Computed values

## Ta2ReS5Se (Cm), sheet, 1 layer
HISS+SOC results
remark: doubtful
work function Φ: 6.42 eV

## (100)-oriented PtPd5 surface (No. 12), 4.5 Å film
r²SCAN+SOC results
work function Φ: 5.29 eV

## SnAt2, substitutional Ag impurity at the Sn site (Ag_Sn) in a sheet, 1 in 12
SOGGA results
work function Φ: 5.36 eV

## Ca2LaAu2, (101) film, about 8 Å thick (on the ordered crystal's own axes), with Sr for the outermost Ca
HSE06 results
remark: doubtful: this k-mesh is coarse for a metal
work function Φ: 2.74 eV